Computed values

hybrid DFT (HSE06) predicts that a sheet of W2Te3S has an ionization potential of 5.1 eV.
DFT (PBE) predicts that the (010) facet of aluminum niobate (AlNbO₄) in Pbcn, #60 (11.3 Å slab) has an ionization potential of 6.8 eV.
DFT-LDA gives a 2D slab of Na₂H₆SnO₆ in R3̄, #148 (1 monolayer) an ionization potential of 6.2 eV.
LAK predicts that the (001) facet of indium monoselenide (InSe) in Pnnm, #58 (10.3 Å slab) has an ionization potential of 5.5 eV.
HSE06@PBE gives the wurtzite boron nitride(112̄0) surface (5.1 Å slab) an ionization potential of 7.4 eV.
DFT-LDA predicts that a 2D slab of In₆TeSSe₄ in Cm, #8 (2 ML) (remark: doubtful) has an ionization potential of 5.6 eV.
DFT (PBE) gives the Al₂AsSb(112̄0) surface in P3m1, #156 (8.4 Å slab) an ionization potential of 5.0 eV.
DFT (PBEsol) gives the (11-20) surface of TlAlPAs in P3m1 (4.1 Å film) an ionization potential of 5.6 eV.
DFT (PBEsol) gives the Ga₄P₂AsSb(010) surface in Cm, #8 (10.0 Å slab) an ionization potential of 5.0 eV.
DFT (PBE) predicts that the HfSiC₂(112̄0) surface in P3m1, #156 (8.2 Å slab) has an ionization potential of 3.4 eV.
DFT-LDA predicts that the t-hafnium oxide(100) surface (7.2 Å slab) has an ionization potential of 6.4 eV.
DFT (PBE) predicts that a sheet of HfZrSe2S2 has an ionization potential of 5.7 eV.
DFT-LDA gives the TiGeO₄(010) surface in Cmmm, #65 (9.6 Å slab) an ionization potential of 7.7 eV.
DFT (PBEsol) gives the antifluorite potassium oxide(110) surface in Fm3̄m, #225 (4.5 Å slab) an ionization potential of 2.3 eV.
HSE06@PBE gives a thin (0001)-oriented layer of gallium oxide (Ga₂O₃) (≈9 Å thick, Ga → Y substitution at the outermost Ga sites) an ionization potential of 3.9 eV.
PBE+D3 gives the SnCd₂Se₂Te(112̄0) surface in P3̄m1, #164 (8.3 Å slab) an ionization potential of 4.4 eV.
revPBE+D3(BJ) predicts that the Li₂Ag₂Cl₃Br(112̄0) surface in R3m, #160 (5.7 Å slab) has an ionization potential of 5.4 eV.
DFT (PBEsol) gives the Sc₂TiSiO₇(010) surface in Cm, #8 (13.0 Å slab) an ionization potential of 6.3 eV.
DFT (PBEsol) gives the (110) surface of C in Fd-3m (6.3 Å film, hydrogen-capped) an ionization potential of 3.3 eV.
DFT (PBEsol) predicts that the GaAlAs₂(010) surface in Cm, #8 (8.0 Å slab) has an ionization potential of 5.4 eV.
DFT (PBE) gives the tetragonal tungsten trioxide(100) surface in P4/ncc, #130 (10.5 Å slab) an ionization potential of 8.7 eV.
HSE06@PBE gives the (010) surface of Cd2ZnS2Se in Imm2 (6.2 Å film) an ionization potential of 6.3 eV.
DFT (PBEsol) gives the (10-11) surface of hexagonal diamond Si in P63/mmc (10.3 Å film, hydrogen-capped) an ionization potential of 4.6 eV.
DFT (r2SCAN) predicts that a 2D slab of GeBiSbTe₄ (remark: doubtful) has an ionization potential of 5.2 eV.
DFT (PBEsol) predicts that the Mg₂Zn₃S₅(112̄0) surface in R3m, #160 (3.9 Å slab) has an ionization potential of 6.3 eV.
DFT (PBE) gives the (010) surface of NaNO2 in Imm2 (8.1 Å film) an ionization potential of 6.2 eV.
DFT-LDA gives a sheet of In3Ga3Se2Te4 in Cm (1 layer) (remark: doubtful) an ionization potential of 5.4 eV.
DFT-LDA predicts that the (11-20) surface of CuGaS2 in P3m1 (3.7 Å film) has an ionization potential of 5.8 eV.
DFT (PBEsol) gives the (010) surface of LaCN2Cl in P21/m (8.0 Å film) an ionization potential of 5.6 eV.
PBE+D3 predicts that a thin (0001)-oriented layer of cadmium metastannate (CdSnO₃) (roughly 15 angstroms thick, using the ordered phase's crystallographic axes, outermost cadmium atoms replaced by strontium) has an ionization potential of 3.1 eV.
DFT (PBEsol) gives the (001) surface of YN in Fm-3m (14.5 Å film) an ionization potential of 3.2 eV.
PW91 gives the α-alumina(0001) surface (8.8 Å slab) an ionization potential of 6.6 eV.